First-principles data

Calculations on BeCuGaS3 in Cc with DFT (PBEsol) (remark: doubtful) yield a hole mass (harmonic mean over directions) of 0.645 m_e.

With PET-OMAD-S (machine-learned potential), we obtain for KLiZnTe$_2$ in I$\bar{4}$m2 (remark: without LO-TO splitting) a highest zone-center phonon frequency of 341 cm-1.

Calculations on Fe$_5$PdPt$_6$ in Immm with EAM (force field) yield a lowest optical phonon at the zone centre (negative if imaginary) of 63.54 cm⁻¹.

With rev-vdW-DF2, we obtain for Hf$_2$PtS$_6$ in R$\bar{3}$ a mean electron effective mass of 0.86 m_e.

With DFT (PBEsol), we obtain for RuH$_3$ in Pm$\bar{3}$m a density of states within about 0.2 eV of the Fermi level of 0.338 states/eV per atom, a mean Fermi velocity of 5.960 10⁵ m/s, a shear modulus (Hill average) of 115.8 GPa, a Young's modulus (Hill average) of 300.4 GPa, an elastic constant C11 of 523.5 GPa and an elastic constant C12 of 107.8 GPa.

Calculations on PdGeS$_3$ in C2/m with rev-vdW-DF2 yield a median energy of the optical transitions of 3.827 eV.

With SOGGA, we obtain for NdMg$_2$La in Fm$\bar{3}$m (remark: not the ground state) a volume of 29.1 Å³/atom.

With MACE-MPA-0 (machine-learned potential), we obtain for Sc$_3$Au$_2$Cu in P$\bar{3}$m1 a volume of 19.0 Å³/atom.

Calculations on Cu$_3$Ga in Fm$\bar{3}$m with OFR2 yield a density of states within about 0.2 eV of the Fermi level of 0.267 states/eV per atom and a mean Fermi velocity of 11.74 10⁵ m/s.

With DFT (r2SCAN), we obtain for Rh$_2$CuAl$_4$ in I4/mmm a volume of 14.2 Å³/atom.

Calculations on C$_6$H$_4$F$_8$N$_2$O$_6$ in P$\bar{1}$ (-1.5% strain applied along the [100] axis) with r²SCAN+rVV10 yield a calculated smallest direct gap of 4.846 eV.

With DFT (r2SCAN), we obtain for Ni2PdSn2 in P3m1 (+1.5% biaxial strain in the (0001) plane) a volume of 16.7 Å³/atom.